r²SCAN run on Rb2B9C2N7 [Amm2] finished: energy of formation = -1.06 eV/atom
r²SCAN run on monoclinic AsFe3P2 [P21/c, monoclinic] finished: energy of formation = -0.32 eV/atom